Simulation summary

Calculations on one Ne atom in ZrSiO4 with an amorphous structure (at one cell's bottleneck, in a ring of 2 Zr, 4 Si and 6 O atoms, centred 1.61 Å from the nearest atom of the undisturbed glass, closest contact Ne to O 2.32 Å) with transition-state theory on r2SCAN+rVV10 (remark: not checked against measurements; a learned potential made the glass; uncertain by an order of magnitude or more; a real film may be far more permeable) yield a log10 of the permeability in mol/(m s Pa) (that cell's, dilute gas, 25 °C) of -34.8, a log10 of the permeability in mol/(m s Pa) (that cell's, dilute gas, 200 °C) of -27.1, a log10 of the permeability in mol/(m s Pa) (that cell's, dilute gas, 400 °C) of -23.1 and a log10 of the permeability in mol/(m s Pa) (that cell's, dilute gas, 900 °C) of -19.2.
Calculations on interstitial Co in 3C-SiC [F-43m] (charge +1, 2 unpaired electrons, no free-carrier scattering, 1e20 defects/cm³) with r2SCAN + T-matrix and Boltzmann transport (remark: this method missed its lab check on dopants that give free carriers; the defect's scattering is probably a little low; leaves out scattering by the defect's spin or reorientation) yield a mean phonon-defect scattering rate (2 THz) of 0.64 ns⁻¹, a mean phonon-defect scattering rate (3 THz) of 7.4 ns⁻¹, a mean phonon-defect scattering rate (4 THz) of 230 ns⁻¹, a mean phonon-defect scattering rate (6 THz) of 140 ns⁻¹, a mean phonon-defect scattering rate (8 THz) of 76 ns⁻¹ and a mean phonon-defect scattering rate (12 THz) of 96 ns⁻¹.
Calculations on the etch step *YF3 + *O + HF(g) + H2O(g) → *YF3-F + *O-H + H2O(g) (HF splitting its H-F bond over YF3 and O, with H2O as the proton's relay) on fluorinated bixbyite Y2O3(111), with 9.3 F per nm² (1.94 nm² cell) with RPBE//r2SCAN+rVV10 (remark: not checked against measurements; a better way to the gas may need less; the surface has many forms, and lower ones may exist) yield a desorption energy of the gaseous product of 0.19 eV.
Calculations on the reaction AlH3(N(CH3)3)* → AlH3* + N(CH3)3* on Al-terminated γ-TiAl(110) precovered with 8.8 CH3 per nm² (1.37 nm² cell) with rev-vdW-DF2 (remark: this method missed its lab check on clean surfaces' barriers; the surface itself rearranges; counts from the reactant's rearranged layer; the search may have missed a lower arrangement of the layer; may include a further rebuilding of the surface; the layer is metastable; only an estimate, as no saddle converged) yield an energy of the transition state relative to the gas-phase reactant of -0.80 eV and an energy of the transition state less that on the clean surface, both relative to the gas of 0.08 eV.
With r²SCAN, we obtain for an O atom (bonded to 2 In and 2 Zn; 3.88 Å from the defect) at an O vacancy holding one H (charge +1; as H on metal; the missing O was bonded to 1 In and 2 Zn; nearest metals Zn at 1.9 Å, In at 1.9 Å, Zn at 2.4 Å, In at 3.4 Å and In at 3.5 Å) in a-In-Zn-O (cation ratio In:Zn = 2:1) (remark: such values missed their lab check; a learned potential made the glass) a quadrupole coupling C_Q of ¹⁷O of -2.25 MHz and a field-gradient asymmetry η of 0.83.
Calculations on Ge on Si's site near the interface of SiO2 on Si0.5Ge0.5(001) strained to Si (2.2 Å into the amorphous SiO2 from interface 1, at a site bonded to 4 O, Fermi level at the VBM of Si0.5Ge0.5, against Ge and Si) with r²SCAN (remark: one site in one model; not checked against measurements) yield a formation energy (charge 0) of 3.76 eV.
With PBEsol on r2SCAN geometries, we obtain for substitutional Re on the Sc site in ScAl [Pm-3m] (rich limits set by the pure elements or spontaneous vacancies, ignoring other compounds) (remark: not checked against measurements) a solution energy (Sc-rich, Re from bulk Re) of 1.89 eV and a solution energy (Al-rich, Re from bulk Re) of 0.96 eV.
Calculations on an O atom (bonded to 1 In and 2 Ga; 1.80 Å from the defect) at interstitial H (charge +1; as a hydroxyl; nearest metals Ga at 2.6 Å, Ga at 2.6 Å, Ga at 2.7 Å, Ga at 3.1 Å and In at 3.3 Å) in a-In-Ga-O (cation ratio In:Ga = 1:2) with HSE06 on r2SCAN geometries (remark: such values missed their lab check; a learned potential made the glass; includes a lasting rearrangement of the glass) yield a quadrupole coupling C_Q of ¹⁷O of -4.01 MHz.